According to r2SCAN+rVV10, the band of the bend of OH bonded to Si (mixed with the Si-O stretch of OH bonded to Si; the higher in wavenumber of 2 such; one mode per cell) at the reacting site after the step Hf-O-H* + SiCl4 → Hf-O-SiCl3* + HCl (earlier: HfCl4 binds at O-H and loses Cl as HCl, then H2O replaces the grafted group's Cl with OH, releasing HCl (three times)) on α-cristobalite SiO2(101) with 4.9 single silanols per nm² (1.6 nm² cell) (remark: the product may have lower forms) has a share of the assigned vibration in the band of 71 %. At the r2SCAN+rVV10 level, the band of the C-C stretch of CH3 bonded to C (mixed with the rock of CH3 bonded to C; skeletal bend at S bonded to C and three Ru; one mode per cell) at the reacting site after the step EtSH → SEt* + H* (EtSH dissociates at a bond to H) on pristine Ru(0001) (1.0 nm² supercell) (remark: the product may have lower forms) shows a share of the assigned vibration in the band of 61 %. At the r2SCAN+rVV10 level, the band of the bend of CH bonded to two C and Ru (the 5th highest in wavenumber of 7 such; one mode per cell) at the reacting site after the step Ru(chd)(CO)3 → Ru(chd)(CO)2* + CO (chd = 1,3-cyclohexadiene) on β-Si3N4(0001) with 6.0 NH2 and 6.0 NH per nm² (1.5 nm² cell) (remark: the product may have lower forms) shows a share of the assigned vibration in the band of 69 %. At the r2SCAN+rVV10 level, the band of the rock of SiH2 bonded to N and O (one mode per cell) at the reacting site before the step O-SiH2(NEt2)* + H2O → O-SiH2(OH)* + HNEt2 (earlier: SiH2(NEt2)2 binds at O-H and loses NEt2 as HNEt2) on amorphous InGaZnO4 with 6.9 OH/nm² (1.2 nm² supercell) (remark: one small patch, and a learned potential made the glass) shows a share of the assigned vibration in the band of 56 %.